Computed values

GaAl$_{2}$B$_{2}$Sb$_{5}$ (No. 160), -0.5% uniaxial strain parallel to [0001]
functional: vdW-DF-C09
computed bandgap energy: 0.0 eV

AuInSTe (Cc)
functional: PBEsol
E$_{form}$: -0.2 eV/atom

Pb$_{2}$Sn$_{2}$HgS$_{5}$ (No. 8)
functional: r2SCAN+rVV10
remark: doubtful
directionally averaged hole effective mass (harmonic mean): 0.621 m₀

AgNi$_{2}$AlO$_{4}$ (No. 121), ε$_{biax}$ = +2.4% in the (110) plane
functional: r²SCAN
remark: doubtful
computed bandgap energy: 0.6 eV

CaCdF$_{4}$ (No. 141)
functional: SevenNet-0 (machine-learned potential)
remark: without LO-TO splitting
highest-frequency Γ mode without LO–TO splitting: 366 cm⁻¹

cadmium germanium phosphide chalcopyrite, ε$_{biax}$ = +0.5% in the (001) plane
functional: PBEsol
computed direct gap E$_{g}$,dir: 0.775 eV
measured: unstrained CdGeP2 (chalcopyrite, I-42d): band gap 1.72 eV (298 K, direct)

In$_{2}$GaN$_{3}$ (No. 164), ε$_{biax}$ = -2% in the (0001) plane
functional: PET-OMat-S+D3(BJ) (machine-learned potential)
cell volume per atom: 11 Å³/atom

Ba2Pb2SbSe2Br (I4/mmm)
functional: HLE16
m$_{e}$*: 0.29 m₀